First-principles data

* BaPtSb [P-6m2]: linear response in PBEsol, with spin-orbit coupling λep including spin-orbit effects 0.87